Compound & Symmetry & Case & Theory & Remark & Highest zone-center phonon frequency [cm-1] \\
\hline
Al$_{5}$AsSb$_{4}$ & R3m & +3% [1-100] uniaxial strain, lateral dimensions fixed & HSE06 & without LO-TO splitting & 355 \\
GaAl2P2N & Imm2 & - & PBEsol & without LO-TO splitting & 527 \\
TaNi$_{2}$Si$_{2}$ & I4/mmm & - & N12 & without LO-TO splitting & 550 \\
MgLa$_{2}$YN & P4/mmm & - & HSE06 & without LO-TO splitting & 240 \\